DFT results

Calculations on LaNb2O6 [Pmma] with DFT (r2SCAN) yield a formation energy of -3.19 eV per atom.
With DFT (PBE), we obtain for AlB2-type ZrB2 [P6/mmm] a formation energy of -1.02 eV per atom. Measurements on it find a formation enthalpy of -78 kcal/mol (single crystal, 298.15 K).
With DFT (r2SCAN), we obtain for NiPd2Zn [P4/mmm] a formation energy of -0.29 eV per atom.
With DFT (PBE), we obtain for Gd2NHCl2 [P-4m2] a formation energy of -1.74 eV per atom.
Calculations on LaCBr [C2/m, monoclinic] with r²SCAN+rVV10 yield a formation energy of -1.32 eV per atom.
With DFT (r2SCAN), we obtain for YBO3 [P6_322, hexagonal] a formation energy of -3.33 eV per atom.
Calculations on HfIBr2 [C2/m, monoclinic] with HSEsol yield a formation energy of -1.31 eV per atom.
Calculations on LuPd2Al [Fm-3m, cubic] with DFT (PBE) yield a formation energy of -0.88 eV per atom.
Calculations on ScOI [Pmmn, orthorhombic] with DFT (r2SCAN) yield a formation energy of -2.79 eV per atom.
With r²SCAN+rVV10, we obtain for RbTlAu2Br6 [Cm] (no spin) a formation energy of -0.73 eV per atom.
With hybrid DFT (HSE06), we obtain for LuHfTaO6 [Cc] a formation energy of -3.42 eV per atom.
Calculations on Ra3Mn4O9 [P-6m2, hexagonal] with r²SCAN+U yield a formation energy of -2.33 eV per atom.
With r²SCAN+rVV10, we obtain for K3AuS2 [Ibam, orthorhombic] a formation energy of -1.04 eV per atom.
Calculations on SbAsTe2I2 [Cm, monoclinic] with r²SCAN+rVV10 yield a formation energy of -0.19 eV per atom.
Calculations on Li3FeNbO5 [Cm] with hybrid DFT (HSE06) yield a formation energy of -2.29 eV per atom.
With HSEsol, we obtain for Ba5Ta4S15 [C2/c, monoclinic] a formation energy of -1.68 eV per atom.
Calculations on CsAgMnO3 [P2_1/m, monoclinic] with hybrid DFT (HSE06) yield a formation energy of -1.25 eV per atom.
With DFT (r2SCAN), we obtain for FeV2Se4 [Pm] a formation energy of -0.77 eV per atom.
Calculations on CsCoCl3 [P6_3/mmc, hexagonal] with r²SCAN+U+rVV10 yield a formation energy of -1.62 eV per atom.
With DFT (r2SCAN), we obtain for Fe4AsSe7 [R3, rhombohedral] a formation energy of -0.23 eV per atom.
With DFT (r2SCAN), we obtain for Gd6PdGa3 [Immm] a formation energy of -0.57 eV per atom.
Calculations on NbTe2 [P6_3/mmc, hexagonal] with r²SCAN+rVV10 yield a formation energy of -0.53 eV per atom.
With r²SCAN+U+rVV10, we obtain for VF5 [I4/m, tetragonal] a formation energy of -2.71 eV per atom. In experiments on VF5 (orthorhombic, Pnma), the formation enthalpy is -1481 kJ/mol, or -2.558 eV/atom.
Calculations on CaIn [Pm-3m, cubic] with DFT (r2SCAN) yield a formation energy of -0.58 eV per atom.